formula	symmetry	method	remark	result	observed
51R-SiC	R3m	mBJ	-	theoretical energy gap 2.94 eV	SiC (4H, P63mc): band gap = 3.27 eV
C22H12N2O2S	No. 2	DFT-LDA	doubtful	hole eff. mass (directional harmonic avg.) 5.871 mₑ	-
TaPt3	Fm-3m	EAM (force field)	-	bulk modulus B 197 GPa	-
W2ZrS5Te	Cm	r2SCAN+D3(BJ)	-	hole eff. mass (directional harmonic avg.) 1.679 mₑ	-